compound, symmetry, system, method, remark, result
TaWMo4Al2, R-3m, "Zr_{Ta} defect, 1 in 4", r2SCAN meta-GGA, -, density of states within about 0.4 eV of the Fermi energy 0.925 states/eV per atom
Ta2Co, I4/mcm, -, GGA-PBEsol, -, density of states within about 0.4 eV of the Fermi energy 0.913 states/eV per atom
Y4AgSeS2, P2/m, "Te substituting for S (site 2 of 2), 1 in 8", MS0, -, density of states within about 0.4 eV of the Fermi energy 0.502 states/eV per atom
Ca2IrInN, P4/mmm, "Al_{In} defect, 1 in 6", GGA-PBEsol, -, density of states within about 0.4 eV of the Fermi energy 0.441 states/eV per atom
D019 MoIr3, -, "Be_{Ir} defect, 1 in 18", HSE06 hybrid DFT, -, density of states within about 0.4 eV of the Fermi energy 0.472 states/eV per atom
Ca4Au3Sb, I4/mmm, "neutral Ca vacancy, 32-atom cell", rev-vdW-DF2, -, density of states within about 0.4 eV of the Fermi energy 0.404 states/eV per atom
Pt6AgIn, P4/mmm, -, GGA-PBEsol, -, density of states within about 0.4 eV of the Fermi energy 0.814 states/eV per atom
Ba2CuO3, Immm, "La_{Ba} defect, 1 in 10", vdW-DF2, "doubtful: the average over energy may be far from the value at the Fermi level itself, and can even change the other way", density of states within about 0.4 eV of the Fermi energy 0.164 states/eV per atom
Mg2YAg, Cmcm, -, r2SCAN meta-GGA, -, density of states within about 0.4 eV of the Fermi energy 0.589 states/eV per atom
Co6ZrSi4, P-6m2, -, r2SCAN+rVV10, -, density of states within about 0.4 eV of the Fermi energy 0.588 states/eV per atom
Hf3TiSe4Te4, P3m1, "Bi_{Se} defect (site 3 of 4), 1 in 12", OFR2, -, density of states within about 0.4 eV of the Fermi energy 0.367 states/eV per atom
HfTi2N, Cmmm, -, WC, -, density of states within about 0.4 eV of the Fermi energy 0.553 states/eV per atom
Sn4S5SeTe2, Pm, "As_{S} defect (site 5 of 5), 1 in 10", HSE06+D3(BJ), -, density of states within about 0.4 eV of the Fermi energy 0.139 states/eV per atom
Ag5Cu4, P-3m1, -, DFT-LDA, -, density of states within about 0.4 eV of the Fermi energy 0.287 states/eV per atom
Fe8Pt6CoPd, P-1, -, r2SCAN+rVV10, "doubtful: the cells may differ in a second way, such as a distortion that only some of them made, so their differences needn't come from the stated change", density of states within about 0.4 eV of the Fermi energy 0.515 states/eV per atom; near-E_F spin polarization -55.17 %
Zr2Ir3Ni3, Pmmm, "Fe_{Ir} defect (site 3 of 3), 16.7% Fe", TM, -, density of states within about 0.4 eV of the Fermi energy 0.666 states/eV per atom; near-E_F spin polarization -20.33 %; total spin moment per cell 4.589 Bohr magnetons; maximum spin magnetic moment on a single atom 2.460 Bohr magnetons
Al8C3N4, R-3m, "Br substituting for N (site 2 of 2), 25% Br", DFT-LDA, -, density of states within about 0.4 eV of the Fermi energy 0.127 states/eV per atom
Ga4SiGeO2, C2, -, GAM, -, density of states within about 0.4 eV of the Fermi energy 0.110 states/eV per atom
Hf4NiGe, I422, -, DFT-LDA, -, density of states within about 0.4 eV of the Fermi energy 1.086 states/eV per atom
Ta2NiPd11Al2, I4/mmm, -, GGA-PBEsol, -, density of states within about 0.4 eV of the Fermi energy 0.205 states/eV per atom; ΔH_mix relative to TaPd6Al (P4/mmm) and TaNi6Al (P4/mmm) 1.699 meV per atom
HfZr2NbZn8, Cm, "neutral Zr vacancy (next to 1 Nb, 12 Zn and 3 Zr), 36-atom cell", r2SCAN meta-GGA, -, density of states within about 0.4 eV of the Fermi energy 0.754 states/eV per atom
Pt7In, Fm-3m, -, HSE06 hybrid DFT, -, density of states within about 0.4 eV of the Fermi energy 0.918 states/eV per atom
SrMg2Rh2, I4/mmm, "neutral V_{Rh} defect, 25-atom cell", GGA-PBEsol, -, density of states within about 0.4 eV of the Fermi energy 0.460 states/eV per atom
Y2SnN, R-3m, "neutral V_{N} defect, 28-atom cell", GGA-PBEsol, -, density of states within about 0.4 eV of the Fermi energy 0.408 states/eV per atom
HfTa5C6, C2/m, "Ti_{Ta} defect (site 3 of 3), 1 in 15", HISS, -, density of states within about 0.4 eV of the Fermi energy 0.207 states/eV per atom
TiNbWRu, Pmmm, "neutral Ru_{W} defect, 32-atom cell", DFT-LDA, -, density of states within about 0.4 eV of the Fermi energy 0.576 states/eV per atom
Mg2Ga, P31m, -, r2SCAN meta-GGA, -, density of states within about 0.4 eV of the Fermi energy 0.308 states/eV per atom
HfPt6Cu, P4/mmm, "neutral Pt_{Cu} defect, 32-atom cell", HSE06 hybrid DFT, -, density of states within about 0.4 eV of the Fermi energy 0.621 states/eV per atom
ZrRh2Cu, P4/mmm, "neutral C_{i} defect, 32-atom cell", DFT-LDA, -, density of states within about 0.4 eV of the Fermi energy 0.415 states/eV per atom
La2Rh4GaSn3, C222, "As substituting for Sn (4-fold site), 1 in 9", HSE06 hybrid DFT, -, density of states within about 0.4 eV of the Fermi energy 0.491 states/eV per atom
Fe5B2Si, I4/mcm, "Al_{B} defect, 1 in 8", OFR2, -, density of states within about 0.4 eV of the Fermi energy 0.727 states/eV per atom; near-E_F spin polarization -40.96 %; maximum spin magnetic moment on a single atom 2.330 Bohr magnetons
Ru3Ge7, Im-3m, "neutral V_{Ru} defect, 40-atom cell", BEEF-vdW, -, density of states within about 0.4 eV of the Fermi energy 0.323 states/eV per atom